{"compound": "SnS2", "system": "freestanding sheet, isotropic in-plane strain of -1.2%", "method": "DFT-LDA", "electron affinity χ [eV]": 5.34}